Calculated properties

HSE06 predicts that the (100) surface of KZrF5 in Immm (10.4 Å film) has an electron affinity of 1.50 eV. r²SCAN gives TiCrIrZn in F-43m a formation enthalpy of -0.52 eV atom⁻¹.